First-principles data

When an isolated 0.65 nm thick (11-20) slab of hexagonal MoP [P-6m2] (thickness: 4 atomic layers, top-side adsorbate: ordered Cl at 5.6 atoms/nm², temperature: 300 K, transport direction: [1-100]) is calculated with PBEsol + non-self-consistent spin-orbit coupling on rescaled r²SCAN geometries (remark: not checked against measurements; functionals differ widely on its moments; the adsorbed atoms are so close that they probably repel and overlap), the conductance per unit width in the ballistic limit (Fermi energy shifted by -0.2 eV) is 2.12 G₀/nm, the conductance per unit width in the ballistic limit (Fermi energy shifted by -0.1 eV) is 2.85 G₀/nm, the conductance per unit width in the ballistic limit (Fermi energy shifted by +0.1 eV) is 2.93 G₀/nm and the conductance per unit width in the ballistic limit (Fermi energy shifted by +0.2 eV) is 4.24 G₀/nm.